Simulation summary

According to r2SCAN, cubic I6Rb2W (Fm-3m, cubic) has a DOS within ~0.2 eV of E_F of 1.136 states/eV per atom, a G_VRH of 5.81 GPa, an E_VRH of 15.13 GPa, an elastic stiffness c11 of 17.34 GPa, an elastic stiffness c12 of 10.48 GPa and an elastic stiffness c44 of 8.26 GPa. At the PBEsol level, VFeCoGe (F-43m) (-1.5% uniaxial strain along [111]) shows a DOS within ~0.2 eV of E_F of 0.531 states/eV per atom, a mean Fermi velocity ⟨v_F⟩ of 1.865 10⁵ m/s, a spin polarization P close to the Fermi level of 78.09 % and a largest on-site spin moment of 1.097 μB. At the PBE level, orthorhombic ordered Hf0.5Ti0.5Si2 (Amm2, orthorhombic) (-1.5% biaxial (010) strain at constant perpendicular cell length) shows a DOS within ~0.2 eV of E_F of 0.235 states/eV per atom and a mean biaxial stress (tension positive) of -4.854 GPa. According to PBEsol, Cd3Pb (R-3m) has a DOS within ~0.2 eV of E_F of 0.347 states/eV per atom and a mean Fermi velocity ⟨v_F⟩ of 10.54 10⁵ m/s. According to PBE+rVV10L, TiB (Pnma) (+0.5% biaxial strain in the (001) plane) has a DOS within ~0.2 eV of E_F of 0.491 states/eV per atom. At the PBE level, L10 PdZn (ε_[100] = -1%, uniaxial) shows a DOS within ~0.2 eV of E_F of 0.222 states/eV per atom, a mean Fermi velocity ⟨v_F⟩ of 10.66 10⁵ m/s, a total energy per atom referenced to zero strain of 0.714 meV atom⁻¹ and a uniaxial normal stress (compression negative) of -1.441 GPa. According to SCAN, B2 LuAu (Pm-3m) has a DOS within ~0.2 eV of E_F of 0.446 states/eV per atom and a mean Fermi velocity ⟨v_F⟩ of 8.061 10⁵ m/s. According to r2SCAN, trigonal GaGe2InSe5 (P3m1, trigonal) (remark: doubtful) has a DOS within ~0.2 eV of E_F of 0.062 states/eV per atom. According to revPBE, orthorhombic O4TaV (Cmmm, orthorhombic) has a DOS within ~0.2 eV of E_F of 0.519 states/eV per atom, a spin polarization P close to the Fermi level of 98.99 % and a largest on-site spin moment of 1.821 μB. At the LDA level, hexagonal MoN2V (P-6m2, hexagonal) (+2% biaxial (0001) strain at constant perpendicular cell length) shows a DOS within ~0.2 eV of E_F of 0.556 states/eV per atom, a total energy per atom referenced to zero strain of 18.64 meV atom⁻¹ and a mean biaxial stress (tension positive) of 15.40 GPa. At the r2SCAN level, orthorhombic HfSi4W (Amm2, orthorhombic) (constrained to the TiWSi4 lattice) shows a DOS within ~0.2 eV of E_F of 0.392 states/eV per atom. According to optB86b-vdW, Si2C3 (Imma) (at 9 GPa) (remark: doubtful: the k-mesh, or the interpolation on it, may be too coarse) has a DOS within ~0.2 eV of E_F of 0.235 states/eV per atom. At the LDA level, TaGe (F-43m) shows a DOS within ~0.2 eV of E_F of 0.883 states/eV per atom and a mean Fermi velocity ⟨v_F⟩ of 3.624 10⁵ m/s. At the PBEsol level, ThAu (Cmcm) shows a DOS within ~0.2 eV of E_F of 1.066 states/eV per atom and a mean Fermi velocity ⟨v_F⟩ of 3.294 10⁵ m/s. According to PBE, orthorhombic Ge2HfPt (Pmn21, orthorhombic) (under biaxial strain of +1% in the (001) plane) has a DOS within ~0.2 eV of E_F of 0.392 states/eV per atom, a total energy per atom referenced to zero strain of 1.687 meV atom⁻¹ and a mean biaxial stress (tension positive) of 1.546 GPa. At the r2SCAN level, B2 RuAl (Pm-3m) (+2.4% uniaxial strain along [110]) shows a DOS within ~0.2 eV of E_F of 0.751 states/eV per atom, a mean Fermi velocity ⟨v_F⟩ of 5.768 10⁵ m/s, a total energy per atom referenced to zero strain of 7.116 meV atom⁻¹ and a uniaxial normal stress (compression negative) of 7.144 GPa. According to PBE, L10 CuNi (P4/mmm, tetragonal) (under biaxial strain of +4.5% in the (100) plane) (remark: doubtful) has a DOS within ~0.2 eV of E_F of 1.237 states/eV per atom and a mean biaxial stress (tension positive) of 11.78 GPa. According to r2SCAN, LiGa (Fd-3m) (remark: doubtful) has a DOS within ~0.2 eV of E_F of 0.088 states/eV per atom. According to LDA, NiAg (P4/mmm) has a DOS within ~0.2 eV of E_F of 1.267 states/eV per atom, a mean Fermi velocity ⟨v_F⟩ of 2.783 10⁵ m/s, a spin polarization P close to the Fermi level of -36.59 % and a largest on-site spin moment of 0.187 μB. According to rSCAN, anti-ThCr2Si2-type Er2BiO2 (I4/mmm) (remark: doubtful) has a DOS within ~0.2 eV of E_F of 1.978 states/eV per atom. According to LDA (VWN), rhombohedral Cr3Ge2Mo3 (R32, rhombohedral) has a DOS within ~0.2 eV of E_F of 0.685 states/eV per atom. According to LDA, trigonal BiInNiZn (P3m1, trigonal) (+1.5% biaxial (0001) strain at constant perpendicular cell length) has a DOS within ~0.2 eV of E_F of 0.394 states/eV per atom, a mean Fermi velocity ⟨v_F⟩ of 8.042 10⁵ m/s, a total energy per atom referenced to zero strain of 5.153 meV atom⁻¹ and a mean biaxial stress (tension positive) of 2.733 GPa. According to PBE+SOC, cubic HgTi3 (Pm-3m, cubic) has a DOS within ~0.2 eV of E_F of 1.241 states/eV per atom. At the LDA level, cubic CSi7 (P-43m, cubic) (remark: doubtful) shows a DOS within ~0.2 eV of E_F of 0.049 states/eV per atom.